Calculated properties

RbHg2In4 (111) surface in I4/mmm, No. 139 by r²SCAN+rVV10 (remark: perhaps lowered by a distortion) -> specific surface energy 0.37 J/m^2
YTa3N6 in P21/m by r2SCAN -> highest principal lattice thermal conductivity (LTC) at 300 K from an r2SCAN phonon BTE calculation 4.78 W/m-K
Ba2ErNbO6 in Fm-3m, No. 225 by r²SCAN0 (remark: 4f levels left out) -> theoretical E_gap 5.67 eV
Zn3BeS4 in R3m, No. 160 by Boltzmann equation in r²SCAN+rVV10 -> coherence fraction κ_C/(κ_P + κ_C) at 300 K from r2SCAN BTE calculations 1.69 %, ratio of κ_L in the most conductive direction to that in the least conductive at 300 K (Boltzmann transport, r²SCAN) 1.19, κ_lat along the lowest-conductivity axis (T = 300 K, BTE, r²SCAN) 17.75 W/m-K, mean fractional phonon linewidth at T = 300 K from r²SCAN Boltzmann transport calculations 1.00 %, mean phonon thermal conductivity κ_ph at 300 K calculated using r2SCAN with van der Waals corrections 20.05 W/m-K
RuPt8 in I4/mmm, No. 139 by r2SCAN -> formation energy per atom -0.01 eV atom⁻¹
HfNb2C2 in R-3m, No. 166 by r2SCAN -> density ρ 9.58 g/cm^3, E_compound − E_competing phases 8 meV/atom, cohesion energy 7.67 eV atom⁻¹, DOS at the Fermi level 0.22 per eV per atom
LaCuAsO in P4/nmm, No. 129 by Boltzmann equation in r²SCAN -> coherence fraction κ_C/(κ_P + κ_C) at 300 K from r2SCAN BTE calculations 2.83 %, mode-averaged phonon linewidth normalized by frequency at 300 K with the r2SCAN meta-GGA 2.9 %
Ga2SnTe in I-42d, No. 122 by HSE06 -> theoretical E_gap 0.69 eV
Al5As3Se2S in Pmm2, No. 25 by HSE06 -> net magnetization 0.00 μ_B/atom
Rb2Pb2Pt2O7 (010) surface in P-1, No. 2 by r2SCAN -> specific surface energy 0.33 J/m^2
CdSiSb2 in I-42d, No. 122 by r²SCAN+rVV10 -> κ_ph,a (300 K, r2SCAN BTE) 6.10 W/m-K, lattice thermal conductivity along the b axis at 300 K (BTE, r2SCAN) 6.10 W/m-K, κ_L along c at 300 K (r2SCAN-BTE) 5.45 W/m-K, Λ_50 at 300 K (phonon BTE, r2SCAN) 175.4 nm, κ_L (avg., isotopically pure, 300 K, r2SCAN-BTE) 5.98 W/m-K, relative weight of four-phonon processes in the scattering of heat-conducting phonons at 300 K (r2SCAN Boltzmann transport) 20.2 %
Co7Ir in Fm-3m, No. 225 by r2SCAN -> density ρ 10.92 g/cm^3, cohesion energy 4.99 eV atom⁻¹, DOS at the Fermi level 0.67 per eV per atom
CsLaZnTe3 in Cmcm, No. 63 by AMSET without the carriers' screening of phonons (r²SCAN's bands fitted to HSE06's, with spin-orbit coupling) -> ratio of POP to total scattering rate for holes in the pristine crystal at T = 600 K 98 %, best-to-worst-axis S²σ ratio at 600 K from AMSET, at the hole concentration that maximises the best-axis S²σ 6.4, (S²σ)_max for hole doping along the highest-PF axis (AMSET, T = 600 K) 6.4 μW/(cm K²), σ (p = 10¹⁹ cm⁻³, 600 K, AMSET) 8 S/cm, μ_h (p = 10¹⁹ cm⁻³, 600 K, AMSET) 5 cm2/V·s
Fe2AlO2(BO3) in Pbam, No. 55 by HSE06 (remark: without scattering by spins) -> κ_ph(300 K) along a from HSE06 Boltzmann transport calculations 4.88 W/m-K, HSE06 phonon thermal conductivity in the b direction at 300 K from Boltzmann transport theory 4.97 W/m-K, lattice part of the thermal conductivity parallel to c at 300 K (Boltzmann transport theory, HSE06 hybrid DFT) 11.34 W/m-K, HSE06-BTE average κ_lat at 300 K with no isotope scattering 7.18 W/m-K, lattice thermal conductivity along the most conductive direction at 300 K from the Boltzmann transport equation with HSE06 11.34 W/m-K
Sb4As3 in R-3m, No. 166 by G0W0 from r²SCAN -> G0W0 electron lifetime at 2 eV 14.6 fs, electron IMFP at 2 eV (G0W0) 10.9 nm, electron IMFP at 5 eV (G0W0) 1.55 nm, quasihole lifetime at 2 eV from one-shot GW 20.9 fs, inelastic mean free path (IMFP) of 2 eV holes from G₀W₀ 15.2 nm
CaMnSb2 in P4/nmm, No. 129 by r2SCAN -> density ρ 5.38 g/cm^3, E_compound − E_competing phases -20 meV/atom, cohesion energy 3.29 eV atom⁻¹, DOS at the Fermi level 0.16 per eV per atom [observed: CaMnSb2 (SrZnSb2 type, Pnma): density = 5.43 g/cm³ (single crystal, X-ray density, X-ray diffraction)]